Computed values

compound; case; method; remark; result
hydroxylated m-HfO2(-111) (2.3 terminal OH/nm², 2.3 bridging OH/nm²); "reaction O-H* + Hf(NMe2)4 → O-Hf(NMe2)3* + HNMe2 (Hf(NMe2)4 = tetrakis(dimethylamido)hafnium) at a full inhibitor layer of aniline (bound by aniline + OH* → C6H6N* + H2O; 4.6 per nm²), less one molecule per cell,, 1.31 nm² cell, gas at 10 Pa"; transition-state theory on ωB97M-V//r2SCAN+rVV10; "not checked against measurements; a higher saddle may lie on the way; from a constrained structure, not a true saddle; with estimated vibrations"; "log10 of the net rate per site in s⁻¹ at 150 °C, ignoring competing reactions -41.6; log10 of the net rate per site in s⁻¹ at 250 °C, ignoring competing reactions -35.3; log10 of the net rate per site in s⁻¹ at 350 °C, ignoring competing reactions -31.0"
bare tungsten(110); "reaction [C6H5N]H* + SiH3(NiPr2) → [C6H5N]SiH3* + HNiPr2 (SiH3(NiPr2) = (diisopropylamino)silane) at a full inhibitor layer of aniline (bound by aniline → C6H6N* + ½ H2; 2.7 per nm²), 1.48 nm² cell, gas at 10 Pa"; transition-state theory on rev-vdW-DF2//r2SCAN+rVV10; "not checked against measurements; an unconfirmed saddle; other bonds change too; the true top may be higher; with estimated vibrations"; "log10 of the net rate per site in s⁻¹ at 150 °C, ignoring competing reactions 4.3; log10 of the net rate per site in s⁻¹ at 250 °C, ignoring competing reactions 4.3; log10 of the net rate per site in s⁻¹ at 350 °C, ignoring competing reactions 4.3"
methylated amorphous SiO2 (a model of SiOCH), with 2.8 Si-CH3 and 1.4 OH per nm², carrying the product of O-H* + WCl5 → O-WCl4* + HCl; reaction WCl4* + H2 → WHCl3* + HCl, 1.45 nm² cell, gas at 10 Pa; transition-state theory on rev-vdW-DF2//r2SCAN+rVV10; "not checked against measurements; one patch of a glass that a learned potential made; the reference surface relaxed to a lower form; the slab may have a lower form"; "log10 of the net rate per site in s⁻¹ at 150 °C, ignoring competing reactions -9.5; log10 of the net rate per site in s⁻¹ at 250 °C, ignoring competing reactions -7.2; log10 of the net rate per site in s⁻¹ at 350 °C, ignoring competing reactions -5.7; log10 of the net rate per site in s⁻¹ at 450 °C, ignoring competing reactions -4.5"
ruthenium (0001) surface with an ordered (2×2) oxygen adlayer in hcp hollows at 1/4 monolayer coverage; reaction MoCl5 → MoCl4* + Cl*, 1.01 nm² cell, gas at 10 Pa; transition-state theory on optB88-vdW//r2SCAN+rVV10; r2SCAN+rVV10 missed its lab check on sticking probabilities; "log10 of the net rate per site in s⁻¹ at 150 °C, ignoring competing reactions 4.0; log10 of the net rate per site in s⁻¹ at 250 °C, ignoring competing reactions 3.6; log10 of the net rate per site in s⁻¹ at 350 °C, ignoring competing reactions 3.1; log10 of the net rate per site in s⁻¹ at 450 °C, ignoring competing reactions 2.7"